First-principles data

NaBiS2 in P41212; r2SCAN; ρ_calc: 5.09 g/cc; energy relative to the most stable decomposition products: 18 meV per atom
ordered Ta0.5Nb0.5C in P63/mmc, #194; PBEsol; bulk elastic modulus: 332 GPa
LiCu4Mg9BeAl5Te20 in I-4, #82; HSE06; theoretical E_g^SOC: 2.46 eV
La2Al2Si2As in R-3m, #166; r²SCAN+rVV10; heat of formation: -0.85 eV per atom
Te in R-3m; r²SCAN+D4; net spin moment: 0.00 μB/atom
WC-type MoN in P-6m2; PBEsol; ρ_calc: 9.22 g/cc; energy relative to the most stable decomposition products: 111 meV per atom; N(E_F): 0.53 per eV per atom; vs measured: MoN (hexagonal): density 9.2 g/cm³ (298 K)
(111)-oriented Ba6Cu4Sc3InO10Se4 surface in Amm2, #38; r2SCAN; surface energy: 0.81 J/m²
BaSn2TeSe2 in P-3m1, #164; r²SCAN+rVV10; bulk elastic modulus: 47 GPa
Bi23MoAs8Te24 in P1, #1; r²SCAN+rVV10 (remark: the magnetic order is undecided); net spin moment: 0.05 μB/atom
Sc-W-Ru compound Sc3WRu4 in P4/mmm, #123; r2SCAN; ρ_calc: 9.42 g/cc; cohesive energy: 6.19 eV per atom; N(E_F): 0.299 per eV per atom
MnGeF8 in C2/m, #12; r²SCAN+rVV10; heat of formation: -2.57 eV per atom
ScIrGa in Pnma; r2SCAN; atomic volume: 17.0 Å3/atom
RuAl3Ge2 (ruthenium aluminum germanide) in Pbcn, #60, (100) surface; r2SCAN; WF: 4.68 eV
Fe-Al compound Fe2Al3 in I4/mmm, #139, non-spin-polarized; r2SCAN; ρ_calc: 5.29 g/cc; cohesive energy: 4.20 eV per atom; N(E_F): 0.69 per eV per atom
BaNbO3 (barium niobium oxide) in Cmcm, #63; r²SCAN+rVV10; ρ_calc: 6.66 g/cc; energy relative to the most stable decomposition products: 42 meV per atom; cohesive energy: 6.66 eV per atom; N(E_F): 0.24 per eV per atom
MgTi2O3 (magnesium titanium oxide) in R-3m, #166; r2SCAN; ρ_calc: 4.94 g/cc; energy relative to the most stable decomposition products: 77 meV per atom; cohesive energy: 6.05 eV per atom
Sc2TaC2 (scandium tantalum carbide) in P-3m1, #164, (01-12) surface; r2SCAN; WF: 3.16 eV
(101)-oriented Ba2SrSiO5 surface in I4/mcm, #140; r2SCAN; IP: 4.15 eV
Ag8Cd3MnSn4Te12SeS3 in Pm, #6; r²SCAN+rVV10; net spin moment: 0.00 μB/atom
V4C3N in Pm-3m, #221, Cu in dilute solid solution; r2SCAN; Cu solution enthalpy: 2.54 eV; Cu dissolution enthalpy under solute-saturated conditions: 2.54 eV; Cu impurity relaxation volume Ω_rel: 8.5 Å³; change in heat of solution ΔH_sol on going from the elemental reference to saturation: 0.00 eV
Cs2Cu2SnSe2S2 in C2/c; r²SCAN+rVV10; net spin moment: 0.00 μB/atom
Ca2CuO3 in Immm, (001) surface; r2SCAN; r²SCAN adsorption energy E_ads of molecularly adsorbed NH3: -0.60 eV
PbS2 in Pa-3; HSE06; theoretical electronic band gap: 1.44 eV
ScHf3N4 (scandium hafnium nitride) in P-3m1, #164; r2SCAN; atomic volume: 11.5 Å3/atom